{"formula": "monoclinic V4SnO12", "sg": "C2", "xc": "HSE06", "net magnetic moment μ [μB/atom]": 0.00}
{"formula": "Y2IrO6", "sg": "P321", "xc": "r2SCAN", "net magnetic moment μ [μB/atom]": 0.00}
{"formula": "normal spinel Ga2MnO4", "xc": "r2SCAN+U", "net magnetic moment μ [μB/atom]": 0.00}
{"formula": "Li2BrCl", "sg": "P4/mmm", "xc": "r2SCAN", "net magnetic moment μ [μB/atom]": 0.00}
{"formula": "Chevrel-phase Mo6NaSe8", "xc": "LDA", "net magnetic moment μ [μB/atom]": 0.00}
{"formula": "Hf5Co2Te2", "sg": "Cmcm", "xc": "r2SCAN+rVV10", "net magnetic moment μ [μB/atom]": 0.00}
{"formula": "tetragonal Pt7ScCa2As3", "sg": "I-4m2", "xc": "r2SCAN+rVV10", "net magnetic moment μ [μB/atom]": 0.00}
{"formula": "tetragonal ZnSr2Ge2O7", "sg": "P-42_1m", "xc": "HSE06", "net magnetic moment μ [μB/atom]": 0.00}